First-principles data

Task: estimate the HISS result for V$_{Sn}^{×}$ in Ag$_{3}$CuCo$_{2}$Sn$_{2}$ [R$\bar{3}$m] (periodic cell with 32 atoms).
Answer: DOS within ~0.4 eV of E$_{F}$ 0.216 states/eV per atom, spin polarization near E$_{F}$ -4.65 % and maximum atom-resolved spin moment 1.976 μ_B